r2SCAN meta-GGA predicts that Y₂In₃Al₃ (Pmmm) has a small-sphere absorption in water over the 400–700 nm range of 10 μm²/μm³ and a small-sphere absorption in water over the 700–1350 nm range of 4.1 μm²/μm³.